Simulation summary

formula & space group & case & theory & remark & result & lab value \\
\hline
Bi2Sb2Se3Te3 & - & neutral Te vacancy (next to 3 Bi) in a sheet, 20-atom cell & HSE06@PBE & - & calculated largest gap near EF 0.552 eV; calculated energy separation between the highest filled and lowest empty states 0.326 eV & - \\
(001) fcc cobalt metal surface & - & 20.8 Å film & GGA-PBEsol & - & electron work function 4.78 eV & Co (fcc, Fm-3m): work function 5 eV \\
(11-20) ZrRuN2 surface & R-3m & 8.2 Å film & rev-vdW-DF2 & doubtful: it includes the strain energy of another functional's geometry & E_surf 3.23 J m⁻² & - \\
Cd3S2Se & I-4m2 & - & GGA-PBE & - & volume 27.2 A^3/atom & - \\
GeSc2Se2Te2 & Imm2 & (100) surface, 14.0 Å film & GGA-PBE & - & E_vac − E_VBM 4.52 eV & - \\
TaWS4 & P1 & - & r2SCAN+rVV10 & - & density of states within about 0.4 eV of the Fermi energy 0.374 states/eV per atom & - \\
Au5CuSn6 & R-3 & - & GGA-PBEsol & - & density of states within about 0.4 eV of the Fermi energy 0.358 states/eV per atom & - \\
(11-20) CuPt-type InGaAs2 surface & - & 6.2 Å film & GGA-PBE & - & CBM depth below vacuum 4.50 eV & - \\
(11-20) In2AlP2As surface & P3m1 & 10.4 Å film & GGA-PBE & - & CBM depth below vacuum 4.15 eV & - \\
LuGaO3 & R3c & - & GGA-PBE & - & elastic tensor component C44 58.52 GPa; highest zone-center phonon frequency of the computed cell 610.0 cm^-1; Voigt-Reuss-Hill Poisson ratio ν_VRH 0.299; aggregate compressional wave velocity VP 5.172 km/s; transverse elastic wave velocity in the polycrystal 2.770 km/s; Debye temperature from elastic constants 405.4 K & - \\
(10-11) AlCu surface & R-3m & 9.6 Å film & r²SCAN & - & electron work function 4.23 eV & - \\
1T-SnSe2 & P-3m1 & sheet, 1 layer & MS2 & - & CBM depth below vacuum 5.13 eV & SnSe2 (P-3m1): electron affinity 5.18 eV (n-type) \\
(001) V2B3 surface & Cmcm & 10.4 Å film & r²SCAN & - & density of states within about 0.2 eV of the Fermi energy 0.420 states/eV per atom & - \\
HfGe2 & Cmcm & (001) surface, 3.7 Å film & GGA-PBE & doubtful: it includes the strain energy of another functional's geometry & E_surf 1.21 J m⁻² & - \\
(100) TiTaGe2Si2 surface & C2 & 10.6 Å film & GGA-PBEsol & - & density of states within about 0.2 eV of the Fermi energy 0.499 states/eV per atom & - \\
SnPbSSe & - & 2D slab & GGA-PBE & doubtful & E_vac − E_VBM 4.56 eV & - \\